Relaxed structures from a DFT study of K on Ga's site in GaAl3P4 (P-43m)

They can include metastable forms and reference structures, such as a clean host or a free molecule. Learned potentials proposed many of the starting structures, and made any amorphous part.

A periodic cell (Al18Ga5KP24, charge +1, atomic moments summing to 1.5 μB), relaxed in r2SCAN:
48
Lattice="-5.4726 -5.4726 5.4726 -5.4726 5.4726 5.4726 -5.4726 0 -10.9453" pbc="T T T"
P -9.242 3.757 -7.16
P -6.794 1.332 -6.868
P -9.603 -1.374 -6.802
Ga -5.448 -0.017 -5.495
Al -8.181 -2.704 -5.443
Al -8.116 2.657 -5.435
P -12.282 -1.372 -4.132
P -6.808 -1.334 -4.107
P -9.572 1.364 -4.109
P -9.431 -3.957 -3.955
P -12.641 3.74 -3.749
Al -13.602 0.025 -2.779
Al -2.818 -0.017 -2.825
Al -10.923 -2.703 -2.716
Al -5.483 -2.736 -2.742
Al -8.204 -0.002 -2.742
Al -10.891 2.649 -2.641
P -4.095 -1.38 -1.381
P -9.581 -1.327 -1.354
P -6.845 1.381 -1.388
P -9.552 4.098 -1.368
P -6.834 -4.082 -1.344
P -12.319 1.337 -1.302
Ga -5.489 -0.008 -0.069
Al -8.215 -2.71 -0.019
Ga -10.932 -0.015 0.048
Al -8.213 2.718 0
P -9.609 -4.071 1.312
P -6.856 -1.316 1.33
P -4.098 1.316 1.304
P -12.321 -1.363 1.385
P -9.583 1.381 1.379
P -6.853 4.092 1.367
Al -10.953 -2.732 2.729
Al -5.453 -2.648 2.669
Al -8.222 0.015 2.734
Al -5.498 2.652 2.653
Al -13.66 0.016 2.763
Al -2.805 0.024 2.802
P -7.171 -3.771 3.778
P -9.631 -1.318 4.092
P -6.841 1.366 4.11
K -5.645 5.294 5.326
Al -8.288 -2.645 5.49
Ga -10.996 0.003 5.476
Ga -5.473 0.011 5.474
Al -8.297 2.644 5.456
P -9.631 1.311 6.872

A periodic cell (Al18Ga5KP24, charge +1, atomic moments summing to 1.5 μB), relaxed in r2SCAN:
48
Lattice="-5.4726 -5.4726 5.4726 -5.4726 5.4726 5.4726 -5.4726 0 -10.9453" pbc="T T T"
P -6.799 1.325 -6.871
Al -8.134 -2.659 -5.492
Ga -5.427 0.004 -5.496
Al -8.14 2.664 -5.456
K -10.925 5.442 -5.437
P -6.791 -1.314 -4.107
P -9.573 1.363 -4.112
P -9.279 -3.797 -3.811
Al -13.62 0.019 -2.781
Al -2.79 -0.014 -2.8
Al -10.964 -2.656 -2.68
Al -5.479 -2.731 -2.742
Al -8.204 0.005 -2.746
Al -10.906 2.664 -2.669
P -4.102 -1.375 -1.387
P -6.845 1.383 -1.395
P -9.559 4.094 -1.372
P -6.822 -4.073 -1.334
P -9.574 -1.311 -1.337
P -12.309 1.33 -1.318
Ga -5.483 0.001 -0.069
Al -8.206 -2.706 -0.006
Al -8.208 2.719 -0.007
Ga -10.931 0.002 0.065
P -9.588 -4.072 1.324
P -6.841 -1.316 1.331
P -4.108 1.332 1.311
P -12.317 -1.377 1.374
P -9.571 1.388 1.387
P -6.859 4.096 1.358
Al -10.939 -2.735 2.732
Al -5.458 -2.667 2.677
Al -8.212 0.004 2.734
Al -5.513 2.669 2.661
Al -13.618 -0.016 2.795
Al -2.805 0.019 2.776
P -7.107 -3.833 3.834
P -3.819 3.789 3.804
P -4.133 -1.366 4.134
P -9.622 -1.319 4.093
P -6.845 1.361 4.1
Al -8.281 2.663 5.436
Al -8.276 -2.667 5.476
Ga -10.981 -0.002 5.486
Ga -5.474 0.019 5.47
P -6.817 -1.366 6.803
P -9.616 1.328 6.859
P -7.144 3.775 7.141

A periodic cell (Al36Ga11KP48, charge -2), relaxed in r2SCAN:
96
Lattice="5.4726 10.9453 5.4726 5.4726 5.4726 -10.9453 -5.4726 10.9453 -5.4726" pbc="T T T"
P 1.367 15.034 -12.321
Al 2.727 13.671 -10.95
Ga -0.003 16.409 -10.96
Al 2.736 19.155 -10.952
P 4.104 9.561 -9.574
P 1.368 12.307 -9.578
P -1.371 15.04 -9.578
P 4.107 15.029 -9.587
P 1.371 17.779 -9.58
P 4.102 20.52 -9.574
Al 5.51 8.242 -8.163
Al 2.736 10.931 -8.217
Al -0.005 13.658 -8.214
Al 5.475 13.669 -8.204
Al 2.748 16.403 -8.223
Al 0 19.145 -8.21
Al 5.49 19.15 -8.216
Al 2.729 21.888 -8.203
Al 5.436 24.594 -8.191
P 4.097 6.835 -6.857
P 1.38 15.025 -6.87
P 4.111 17.779 -6.856
P 1.369 9.567 -6.845
P 6.824 9.627 -6.785
P -1.384 12.307 -6.848
P 4.093 12.305 -6.842
P 6.848 15.027 -6.84
P 1.366 20.511 -6.838
P 6.787 20.583 -6.839
P 4.073 23.251 -6.812
Al 2.733 8.186 -5.478
Ga -0.012 10.936 -5.476
Al 2.736 13.673 -5.472
Ga 0.046 16.419 -5.505
Ga 5.488 16.411 -5.476
Al 2.762 19.156 -5.475
Al 8.144 19.211 -5.496
Ga 5.447 21.917 -5.488
Ga 5.442 10.949 -5.428
Al 8.186 13.64 -5.429
Al -2.69 13.714 -5.435
P 1.393 17.76 -4.155
P 1.369 6.834 -4.105
P -1.375 9.562 -4.107
P 4.078 9.554 -4.094
P 1.367 12.306 -4.102
P 6.794 12.289 -4.081
P 4.109 15.039 -4.107
P -1.311 15.099 -4.123
P 6.866 17.771 -4.102
P 4.154 20.523 -4.14
P -3.857 12.557 -3.856
P 9.415 14.863 -3.944
Al 0.044 19.109 -2.763
Al 5.483 19.144 -2.76
Al 2.762 21.823 -2.755
Al 2.73 5.458 -2.737
Al -0.004 8.198 -2.746
Al 2.724 10.93 -2.725
Al -2.715 10.954 -2.715
Al -0.006 13.682 -2.737
Al 5.472 13.683 -2.712
Al 8.193 16.35 -2.715
Al -2.726 16.405 -2.727
Al 2.744 16.415 -2.745
P 1.541 20.325 -1.54
P 1.372 4.087 -1.37
P -1.375 6.833 -1.376
P 4.104 6.831 -1.38
P 1.36 9.556 -1.367
P -1.355 12.305 -1.356
P 4.092 12.306 -1.362
P 1.372 15.048 -1.373
P -1.373 17.789 -1.373
P 4.136 17.778 -1.401
P 6.811 15.048 -1.323
Ga -0.004 5.458 -0.004
Al 2.742 8.196 0.001
Ga -0.017 10.944 -0.018
Ga 5.471 10.939 0.015
Al 2.731 13.678 0.015
Al 8.187 13.67 0.009
Ga 0.002 16.425 0.001
Ga 5.463 16.444 -0.031
Al 2.759 19.119 -0.036
P 1.322 12.286 1.32
P 4.108 15.113 1.308
P 1.371 6.827 1.37
P 4.106 9.554 1.374
P 6.844 12.299 1.393
P 1.373 17.791 1.372
Al 2.682 10.941 2.682
Al 5.447 13.741 2.669
Al 2.728 16.404 2.726
P 3.688 12.716 3.687
K 5.36 11.184 5.34

A periodic cell (Al36Ga11KP48, atomic moments summing to 1 μB), relaxed in r2SCAN:
96
Lattice="5.4726 10.9453 5.4726 5.4726 5.4726 -10.9453 -5.4726 10.9453 -5.4726" pbc="T T T"
P 1.806 18.169 -14.607
Al 2.754 21.905 -13.662
P 4.098 12.298 -12.317
P 1.356 15.018 -12.306
Al 2.732 13.659 -10.941
Ga 0.001 16.405 -10.941
Al 2.741 19.152 -10.924
P 4.112 9.545 -9.585
P 1.377 12.29 -9.573
P -1.366 15.023 -9.577
P 4.105 15.023 -9.578
P 1.37 17.776 -9.576
P 4.098 20.527 -9.572
Al 2.733 10.916 -8.202
Al 0.005 13.654 -8.211
Al 5.47 13.655 -8.205
Al 2.741 16.399 -8.22
Al -0.004 19.138 -8.208
Al 5.454 19.148 -8.217
Al 2.722 21.883 -8.197
Al 5.428 24.61 -8.216
Al 5.455 8.28 -8.088
P -1.376 12.287 -6.852
P 1.38 15.024 -6.86
P 4.102 17.773 -6.855
P 6.793 20.569 -6.868
P 4.092 6.812 -6.848
P 1.369 9.55 -6.838
P 6.852 9.632 -6.776
P 4.095 12.295 -6.843
P 6.831 15.017 -6.831
P 1.361 20.503 -6.839
P 4.086 23.247 -6.827
Al 2.736 8.182 -5.468
Ga 0.004 10.933 -5.472
Al 2.735 13.664 -5.474
Al -2.615 13.754 -5.485
Ga 0.054 16.429 -5.501
Ga 5.469 16.408 -5.478
Al 2.752 19.15 -5.478
Al 8.093 19.223 -5.455
Ga 5.448 21.908 -5.475
Ga 5.445 10.96 -5.42
Al 8.211 13.664 -5.428
P 1.373 6.82 -4.096
P -1.361 9.547 -4.117
P 4.087 9.553 -4.094
P 1.369 12.3 -4.1
P 6.818 12.302 -4.084
P 4.107 15.03 -4.113
P -1.303 15.106 -4.091
P 1.391 17.773 -4.131
P 6.851 17.755 -4.096
P 4.139 20.512 -4.132
P 9.502 14.961 -4.032
Al 2.749 16.409 -2.752
Al 2.742 5.443 -2.739
Al 0 8.184 -2.74
Al 2.729 10.926 -2.729
Al 0.022 13.679 -2.732
Al 5.469 13.677 -2.722
Al 8.203 16.334 -2.731
Al 0.045 19.131 -2.737
Al 5.474 19.137 -2.749
Al 2.745 21.806 -2.744
Al -2.645 10.86 -2.644
P 1.45 20.421 -1.452
P 1.362 4.07 -1.359
P 4.101 6.819 -1.376
P 1.365 9.551 -1.371
P 4.094 12.302 -1.369
P 1.374 15.056 -1.375
P -1.363 17.799 -1.363
P 4.121 17.772 -1.388
P -1.332 12.319 -1.332
P 6.816 15.037 -1.335
K 0.012 0.583 -0.01
Ga -0.001 5.466 -0.001
Al 2.741 8.185 -0.006
Ga 0.001 10.91 0
Ga 5.468 10.934 -0.003
Al 2.728 13.676 -0.02
Al 8.197 13.663 0.002
Ga -0.001 16.42 -0.001
Ga 5.474 16.436 -0.026
Al 2.734 19.134 -0.044
P 1.331 12.314 1.33
P 4.079 15.096 1.317
P 1.372 6.823 1.369
P 4.115 9.543 1.359
P 6.848 12.282 1.379
P 1.362 17.797 1.36
Al 2.643 10.855 2.643
Al 5.49 13.752 2.62
Al 2.719 16.432 2.717
P 3.665 12.69 3.666

A periodic cell (Al36Ga11KP48, charge +2, atomic moments summing to 2 μB), relaxed in r2SCAN:
96
Lattice="5.4726 10.9453 5.4726 5.4726 5.4726 -10.9453 -5.4726 10.9453 -5.4726" pbc="T T T"
K 0.012 16.432 -16.399
P 1.7 18.116 -14.716
Al 2.745 10.959 -13.671
Al 0.036 13.607 -13.595
Al 2.819 16.381 -13.597
P 1.371 15.051 -12.298
P 4.107 23.261 -12.308
Al 2.665 8.29 -10.906
Ga 0.016 10.961 -10.934
Ga 5.475 10.961 -10.941
Al -2.73 13.689 -10.922
Al 2.748 13.679 -10.931
Ga 0.005 16.421 -10.927
Al 2.735 19.16 -10.923
Ga 5.473 21.883 -10.943
P 4.111 9.587 -9.573
P 1.38 12.317 -9.571
P 6.843 12.319 -9.572
P -1.363 15.053 -9.568
P 4.108 15.051 -9.574
P 1.372 17.789 -9.57
P 6.813 17.808 -9.602
P 4.104 20.532 -9.571
P 6.84 23.26 -9.575
Al -2.653 10.977 -8.278
Al 8.132 16.373 -8.283
Al 0.02 8.215 -8.202
Al 2.736 10.95 -8.197
Al 8.206 10.955 -8.209
Al 0.011 13.683 -8.212
Al 5.461 13.672 -8.21
Al 2.739 16.414 -8.213
Al 5.459 19.157 -8.208
Al 2.729 21.876 -8.2
Al 2.664 5.504 -8.124
Al 5.445 8.296 -8.117
P 9.259 18.099 -7.156
P 1.379 15.041 -6.852
P 6.815 20.558 -6.86
P 4.108 6.843 -6.83
P 1.375 9.579 -6.835
P 6.854 9.628 -6.788
P -1.358 12.316 -6.835
P 4.098 12.318 -6.837
P 6.827 15.048 -6.839
P 4.104 17.785 -6.848
P 1.361 20.518 -6.837
P 4.077 23.231 -6.8
Ga 0.01 5.488 -5.455
Al 2.731 8.21 -5.46
Ga 0.017 10.947 -5.466
Al 8.124 13.604 -5.502
Al 2.733 13.68 -5.471
Al -2.646 13.769 -5.497
Ga 0.026 16.425 -5.512
Ga 5.46 16.419 -5.47
Al 2.747 19.159 -5.49
Al -2.652 8.135 -5.434
Ga 5.431 10.952 -5.445
P 1.373 6.845 -4.092
P -1.354 9.579 -4.1
P 4.091 9.568 -4.092
P 1.374 12.315 -4.099
P 6.8 12.288 -4.068
P 4.106 15.045 -4.108
P -1.317 15.1 -4.089
P 1.401 17.761 -4.142
P 6.844 17.781 -4.104
P 4.146 20.506 -4.134
P 9.262 14.731 -3.786
Al 0.036 2.817 -2.805
Al -0.033 19.076 -2.818
Al 2.746 5.477 -2.734
Al 0.012 8.207 -2.723
Al 5.471 8.207 -2.737
Al 2.73 10.94 -2.731
Al 0.021 13.687 -2.736
Al 5.451 13.685 -2.722
Al 2.742 16.403 -2.742
P 1.682 20.205 -1.68
P 1.37 4.114 -1.36
P -1.367 6.849 -1.365
P 4.106 6.845 -1.373
P 1.37 9.577 -1.363
P 4.092 12.312 -1.366
P 1.373 15.059 -1.366
P 4.143 17.759 -1.393
P -1.335 12.344 -1.334
P 6.809 15.031 -1.323
Al 2.732 8.198 -0.008
Ga 0.002 10.929 0.003
Ga 5.47 10.947 -0.011
Al 2.734 13.684 -0.01
P 4.084 15.085 1.344
P 4.104 9.575 1.357
P 6.838 12.308 1.373

A periodic cell (Al36Ga11KP48, charge -1, atomic moments summing to 0.5 μB), relaxed in r2SCAN:
96
Lattice="5.4726 10.9453 5.4726 5.4726 5.4726 -10.9453 -5.4726 10.9453 -5.4726" pbc="T T T"
P 1.379 15.04 -12.308
Al 2.739 19.154 -10.954
Al 2.64 8.317 -10.917
Ga -0.019 10.961 -10.931
Al 2.737 13.674 -10.942
Ga 0.001 16.405 -10.949
P 4.125 9.563 -9.566
P 1.382 12.304 -9.572
P -1.361 15.031 -9.569
P 4.115 15.032 -9.575
P 1.377 17.782 -9.584
P 4.095 20.533 -9.582
Al 5.535 8.204 -8.185
Al 2.747 10.931 -8.206
Al 0.006 13.655 -8.205
Al 5.492 13.67 -8.204
Al 2.742 16.404 -8.223
Al 0.007 19.138 -8.206
Al 5.454 19.162 -8.221
Al 2.729 21.889 -8.198
Al 5.464 24.589 -8.167
P 1.389 15.023 -6.862
P 4.108 17.777 -6.856
P 6.789 20.583 -6.865
P 4.114 6.837 -6.849
P 1.384 9.559 -6.843
P 6.833 9.608 -6.805
P -1.369 12.307 -6.839
P 4.11 12.309 -6.844
P 6.862 15.039 -6.829
P 1.367 20.512 -6.835
P 4.094 23.233 -6.806
K 10.609 16.62 -5.752
Ga 0.012 5.492 -5.493
Al 2.745 8.183 -5.473
Ga 0.003 10.933 -5.478
Al 2.744 13.667 -5.472
Ga 0.038 16.405 -5.5
Ga 5.483 16.418 -5.475
Al 2.757 19.152 -5.475
Al 2.735 24.612 -5.462
Ga 5.447 10.93 -5.442
Al 8.197 13.632 -5.419
Al -2.704 13.676 -5.42
P 1.389 17.758 -4.151
P 1.381 6.83 -4.095
P 4.09 9.549 -4.09
P -1.358 9.569 -4.104
P 1.37 12.309 -4.101
P 6.798 12.279 -4.09
P 4.116 15.04 -4.111
P -1.327 15.081 -4.119
P 6.876 17.763 -4.099
P 4.151 20.506 -4.128
P -3.961 12.428 -3.97
P 9.416 14.846 -3.907
Al 0.043 2.84 -2.837
Al 2.752 16.418 -2.75
Al -2.738 5.492 -2.745
Al 2.748 5.458 -2.732
Al 0.007 8.203 -2.745
Al 2.73 10.931 -2.736
Al -2.724 10.953 -2.731
Al -0.001 13.683 -2.741
Al 5.477 13.679 -2.724
Al -2.718 16.404 -2.724
Al 8.207 16.357 -2.69
Al 0.066 19.114 -2.747
Al 5.492 19.137 -2.744
Al 2.78 21.827 -2.738
P 1.541 20.354 -1.508
P 1.386 4.094 -1.353
P -1.363 6.844 -1.37
P 4.109 6.835 -1.367
P 1.374 9.559 -1.366
P -1.358 12.31 -1.366
P 4.097 12.305 -1.371
P 1.371 15.06 -1.383
P -1.364 17.795 -1.372
P 4.14 17.765 -1.386
P 6.815 15.036 -1.323
Ga 0.001 5.468 -0.002
Al 2.748 8.199 0.01
Ga -0.028 10.928 -0.033
Ga 5.475 10.946 0.006
Al 2.729 13.686 -0.024
Ga 0.005 16.429 -0.001
Al 2.774 19.127 -0.023
P 1.306 12.326 1.302
P 4.087 15.102 1.314
P 1.383 6.825 1.374
P 4.124 9.564 1.382
P 6.856 12.291 1.392
P 1.376 17.795 1.368
Al 2.634 10.915 2.624
P 3.616 12.809 3.605

A periodic cell (Al36Ga11KP48, charge +1, atomic moments summing to 1.5 μB), relaxed in r2SCAN:
96
Lattice="5.4726 10.9453 5.4726 5.4726 5.4726 -10.9453 -5.4726 10.9453 -5.4726" pbc="T T T"
P 1.725 18.135 -14.656
Al 2.739 21.895 -13.667
Al 2.809 16.361 -13.583
P 1.36 15.025 -12.302
P 4.098 23.259 -12.301
Ga 0.01 10.978 -10.976
Al 2.649 8.274 -10.9
Ga 5.474 10.948 -10.941
Al -2.73 13.673 -10.944
Al 2.738 13.669 -10.937
Ga 0.006 16.413 -10.94
Al 2.741 19.152 -10.924
P 4.111 9.57 -9.574
P 1.376 12.3 -9.572
P -1.365 15.037 -9.575
P 4.112 15.031 -9.578
P 1.374 17.778 -9.571
P 4.109 20.526 -9.575
P 6.834 23.255 -9.563
Al 8.121 16.355 -8.28
Al 0.025 8.2 -8.213
Al 2.737 10.935 -8.198
Al 0.001 13.663 -8.218
Al 5.471 13.662 -8.203
Al 2.743 16.399 -8.22
Al 0.004 19.147 -8.212
Al 5.465 19.148 -8.218
Al 2.737 21.889 -8.207
Al 5.437 24.64 -8.224
Al 5.434 8.279 -8.099
P 9.2 18.129 -7.196
P 1.381 15.017 -6.862
P 4.108 17.772 -6.858
P 6.819 20.55 -6.867
P 4.09 6.824 -6.834
P 1.374 9.566 -6.833
P 6.852 9.62 -6.783
P -1.377 12.298 -6.832
P 4.104 12.301 -6.839
P 6.838 15.023 -6.833
P 1.37 20.517 -6.846
P 4.098 23.259 -6.84
K -5.132 11.282 -5.802
Ga 0.048 5.471 -5.498
Al 2.739 8.196 -5.459
Ga 0.014 10.935 -5.464
Al 2.744 13.667 -5.474
Al -2.636 13.769 -5.47
Ga 0.04 16.41 -5.52
Ga 5.474 16.41 -5.479
Al 2.752 19.15 -5.502
Al -2.655 8.103 -5.432
Ga 5.462 10.966 -5.428
Al 8.229 13.695 -5.429
P 1.407 17.746 -4.157
P 4.167 20.5 -4.163
P 1.375 6.83 -4.093
P -1.361 9.566 -4.102
P 4.101 9.567 -4.098
P 1.377 12.306 -4.1
P 6.845 12.316 -4.091
P 4.116 15.032 -4.112
P 9.57 15.028 -4.089
P -1.304 15.101 -4.084
P 6.85 17.761 -4.094
Al 0.017 2.823 -2.829
Al 8.237 16.369 -2.753
Al -0.032 19.046 -2.816
Al 2.832 21.883 -2.829
Al -2.73 5.478 -2.741
Al 2.746 5.459 -2.736
Al 0.01 8.193 -2.727
Al 2.74 10.931 -2.732
Al 0.024 13.674 -2.731
Al 5.484 13.678 -2.73
Al 2.754 16.392 -2.749
P 1.72 20.134 -1.715
P 1.368 4.09 -1.357
P -1.369 6.836 -1.367
P 4.11 6.832 -1.376
P 1.374 9.564 -1.367
P 4.106 12.308 -1.374
P 6.856 15.036 -1.366
P 1.377 15.052 -1.371
P 4.155 17.745 -1.397
P -1.331 12.325 -1.332
Al 2.739 8.188 -0.007
Ga 0.005 10.918 0.003
Ga 5.473 10.936 -0.012
Al 2.741 13.675 -0.019
Ga 0.007 16.413 -0.002
P 1.345 12.32 1.332
P 4.096 15.094 1.315
P 1.375 6.832 1.372
P 4.11 9.563 1.361
P 6.84 12.296 1.376

A periodic cell (Al36Ga11KP48, charge +3, atomic moments summing to 0.5 μB), relaxed in r2SCAN:
96
Lattice="5.4726 10.9453 5.4726 5.4726 5.4726 -10.9453 -5.4726 10.9453 -5.4726" pbc="T T T"
Al 2.727 21.873 -13.674
Al 0.336 13.614 -13.606
P 4.09 23.253 -12.283
P 1.466 15.091 -12.244
Al 2.685 8.257 -10.928
Al 2.826 13.691 -10.912
Ga 0.005 16.427 -10.922
Ga 5.468 16.398 -10.939
Al 2.72 19.144 -10.948
Ga 0.232 10.777 -10.739
P 4.097 9.579 -9.594
P 1.386 12.373 -9.567
P -1.382 15.053 -9.595
P 1.378 17.784 -9.568
P 6.791 17.798 -9.579
P 4.08 20.531 -9.585
P 4.147 15.049 -9.525
Al 8.134 16.372 -8.27
Al 2.608 21.856 -8.312
Al 0.05 8.19 -8.222
Al 5.423 8.227 -8.185
Al 2.74 10.941 -8.21
Al -2.676 10.997 -8.246
Al -0.025 13.709 -8.201
Al 5.515 13.666 -8.172
Al 2.734 16.405 -8.204
Al 5.405 19.135 -8.216
P 3.776 23.672 -7.276
P 4.096 6.796 -6.854
P 1.377 9.571 -6.856
P 4.074 12.322 -6.868
P 6.804 20.539 -6.891
P 6.817 9.57 -6.834
P -1.347 12.318 -6.835
P 1.361 15.05 -6.848
P 6.898 15.028 -6.762
P 4.1 17.764 -6.828
P 1.356 20.522 -6.838
Al 2.629 2.842 -5.464
Al -2.663 8.198 -5.461
Al 2.703 8.163 -5.484
Ga 0.025 10.94 -5.475
Ga 5.328 10.861 -5.516
Al -2.67 13.743 -5.505
Al 2.716 13.675 -5.483
Ga -0.004 16.426 -5.499
Ga 5.467 16.395 -5.46
Al 2.722 19.139 -5.504
Ga -0.109 5.536 -5.42
Al 8.08 13.476 -5.397
K 10.477 16.187 -5.232
P 1.341 6.83 -4.101
P 4.045 9.506 -4.105
P -1.337 9.576 -4.101
P 6.621 12.203 -4.13
P 1.373 12.307 -4.107
P -1.334 15.077 -4.088
P 4.072 15.05 -4.118
P 6.899 17.715 -4.102
P 1.367 17.784 -4.12
P 4.107 20.511 -4.134
P -3.873 12.519 -3.909
P 9.181 14.33 -3.394
Al 0.087 2.809 -2.816
Al -0.055 19.108 -2.777
Al -2.688 5.47 -2.71
Al 2.738 5.483 -2.747
Al 0.019 8.206 -2.721
Al 5.466 8.196 -2.742
Al -2.636 10.937 -2.691
Al 2.711 10.911 -2.744
Al 0.021 13.678 -2.743
Al 5.368 13.658 -2.729
Al 2.713 16.408 -2.747
Al 8.085 16.34 -2.551
P 1.577 20.329 -1.59
P 1.384 4.121 -1.366
P -1.345 6.838 -1.355
P 4.094 6.846 -1.378
P 1.36 9.57 -1.353
P 4.05 12.282 -1.359
P 1.372 15.046 -1.365
P 4.095 17.804 -1.428
P -1.329 12.342 -1.34
P 6.626 15.069 -1.284
Ga 0.022 5.479 0.014
Al 2.729 8.195 -0.006
Ga 5.449 10.939 -0.014
Al 2.711 13.662 0.004
Ga -0.006 16.391 -0.01
P 6.856 12.292 1.339
P 1.453 17.729 1.323
P 1.385 6.836 1.385
P 4.09 9.574 1.362
P 4.064 15.043 1.373
P 3.839 12.621 3.768

A periodic cell (Al36Ga11KP48, charge +3, atomic moments summing to 0.5 μB), relaxed in r2SCAN:
96
Lattice="5.4726 10.9453 5.4726 5.4726 5.4726 -10.9453 -5.4726 10.9453 -5.4726" pbc="T T T"
Al 0.333 13.617 -13.605
P 4.099 23.256 -12.282
P 1.459 15.094 -12.241
Al 2.692 8.252 -10.925
Al 2.821 13.693 -10.913
Ga -0.001 16.431 -10.922
Ga 5.465 16.399 -10.937
Al 2.719 19.146 -10.942
Ga 0.243 10.764 -10.738
P 4.095 9.581 -9.588
P 6.849 12.308 -9.56
P 1.384 12.37 -9.569
P -1.383 15.055 -9.591
P 1.376 17.779 -9.566
P 6.795 17.796 -9.578
P 4.081 20.534 -9.583
P 4.148 15.045 -9.525
Al -2.684 10.996 -8.262
Al 8.136 16.367 -8.269
Al 2.609 21.859 -8.313
Al 0.052 8.186 -8.224
Al 5.425 8.242 -8.169
Al 2.736 10.942 -8.206
Al 8.198 10.938 -8.197
Al -0.032 13.7 -8.203
Al 5.513 13.667 -8.167
Al 2.735 16.401 -8.204
Al 5.409 19.135 -8.217
P 3.776 23.681 -7.286
P 4.093 6.802 -6.853
P 1.37 9.573 -6.854
P 4.071 12.324 -6.865
P 1.355 15.045 -6.856
P 6.811 20.533 -6.893
P 6.823 9.581 -6.822
P -1.359 12.308 -6.842
P 6.896 15.03 -6.761
P 4.101 17.764 -6.831
P 1.357 20.522 -6.838
Al 2.636 2.843 -5.468
Al -2.66 8.193 -5.457
Al 2.702 8.169 -5.483
Ga 0.019 10.943 -5.471
Ga 5.331 10.87 -5.511
Al -2.672 13.742 -5.507
Al 2.711 13.676 -5.484
Ga -0.007 16.416 -5.503
Ga 5.465 16.396 -5.46
Al 2.725 19.136 -5.505
Ga -0.11 5.539 -5.425
Al 8.084 13.48 -5.402
K 10.528 16.165 -5.235
P 1.337 6.834 -4.103
P 4.046 9.511 -4.104
P -1.342 9.579 -4.1
P 6.626 12.21 -4.129
P 1.372 12.308 -4.105
P 4.074 15.044 -4.12
P -1.344 15.077 -4.083
P 6.903 17.713 -4.104
P 1.367 17.771 -4.129
P 4.109 20.507 -4.135
P -3.869 12.535 -3.888
P 9.18 14.339 -3.402
Al 0.077 2.809 -2.814
Al 2.716 16.404 -2.753
Al -0.051 19.1 -2.794
Al -2.684 5.469 -2.712
Al 2.733 5.488 -2.745
Al 0.016 8.209 -2.72
Al 5.466 8.196 -2.743
Al -2.636 10.937 -2.682
Al 2.711 10.914 -2.743
Al 0.018 13.679 -2.743
Al 5.375 13.661 -2.726
Al 8.086 16.342 -2.552
P 1.592 20.308 -1.612
P 1.38 4.118 -1.365
P -1.347 6.842 -1.354
P 4.098 6.844 -1.376
P 1.358 9.574 -1.353
P 4.052 12.284 -1.358
P 1.37 15.048 -1.368
P 4.091 17.804 -1.432
P -1.331 12.346 -1.336
P 6.63 15.07 -1.28
Ga 0.015 5.476 0.013
Al 2.72 8.189 -0.01
Ga 5.449 10.94 -0.01
Al 2.71 13.664 0.004
Ga -0.004 16.393 -0.006
P 6.853 12.307 1.331
P 1.452 17.73 1.328
P 4.084 9.567 1.354
P 4.066 15.045 1.367
P 3.845 12.605 3.781

A periodic cell (Al36Ga11KP48, charge -2), relaxed in r2SCAN:
96
Lattice="5.4726 10.9453 5.4726 5.4726 5.4726 -10.9453 -5.4726 10.9453 -5.4726" pbc="T T T"
K 0.221 16.629 -16.128
P 1.358 15.044 -12.338
Al 2.729 13.686 -10.958
Ga -0.003 16.419 -10.963
Al 2.737 19.163 -10.956
Ga 0.003 10.947 -10.948
Ga 5.468 21.905 -10.948
P 4.095 9.567 -9.583
P 1.376 12.318 -9.579
P -1.371 15.049 -9.583
P 4.11 15.036 -9.584
P 1.372 17.786 -9.584
P 4.101 20.528 -9.573
Al 2.736 10.938 -8.215
Al -0.006 13.668 -8.217
Al 5.468 13.667 -8.202
Al 2.748 16.409 -8.225
Al 5.484 19.159 -8.213
Al 2.731 21.894 -8.198
Al 8.191 21.894 -8.222
Al 5.415 24.591 -8.193
Al 5.489 8.292 -8.135
P 4.091 6.836 -6.868
P -1.388 12.311 -6.856
P 1.381 15.036 -6.871
P 4.109 17.785 -6.856
P 1.363 9.574 -6.845
P 6.81 9.658 -6.754
P 4.091 12.307 -6.833
P 6.837 15.033 -6.848
P 1.366 20.516 -6.84
P 6.817 20.559 -6.846
P 4.093 23.232 -6.797
Ga -0.014 5.479 -5.465
Al 2.727 8.192 -5.483
Ga -0.015 10.947 -5.475
Al 2.733 13.68 -5.475
Al -2.66 13.763 -5.467
Ga 5.484 16.413 -5.476
Ga 0.076 16.452 -5.499
Al 2.769 19.17 -5.476
Al 8.186 19.166 -5.524
Ga 5.438 10.971 -5.396
Al 8.167 13.64 -5.449
P 1.365 6.845 -4.099
P -1.388 9.572 -4.115
P 4.069 9.556 -4.091
P 1.363 12.314 -4.102
P 6.794 12.307 -4.062
P 4.103 15.046 -4.104
P -1.282 15.13 -4.138
P 1.411 17.789 -4.142
P 6.856 17.781 -4.109
P 4.156 20.525 -4.128
P 9.37 14.844 -3.938
P -3.611 12.817 -3.621
Al 0.027 19.124 -2.765
Al 5.479 19.138 -2.75
Al 2.747 21.834 -2.764
Al 2.732 5.467 -2.737
Al -0.012 8.213 -2.744
Al 5.471 8.205 -2.739
Al 2.719 10.935 -2.724
Al -2.664 10.967 -2.669
Al -0.012 13.69 -2.738
Al 5.466 13.697 -2.703
Al -2.731 16.396 -2.733
Al 2.745 16.424 -2.738
Al 8.171 16.357 -2.72
P 1.501 20.361 -1.536
P 1.363 4.096 -1.382
P -1.377 6.841 -1.378
P 4.111 6.836 -1.379
P 1.361 9.563 -1.362
P 4.088 12.311 -1.362
P 1.37 15.055 -1.372
P -1.381 17.789 -1.381
P 4.138 17.767 -1.377
P -1.304 12.303 -1.304
P 6.806 15.055 -1.311
Al 2.743 19.132 -0.057
Ga -0.002 5.464 -0.003
Al 2.744 8.196 -0.003
Ga 5.469 10.941 0.014
Ga 0.034 10.95 0.035
Al 2.729 13.685 0.011
Al 8.192 13.668 0.008
P 4.093 15.087 1.347
P 1.37 6.831 1.369
P 4.098 9.561 1.367
P 1.372 12.307 1.373
P 6.838 12.31 1.385
P 1.364 17.805 1.365
Al 2.735 10.956 2.735
Al 5.422 13.694 2.712
P 3.944 12.463 3.942
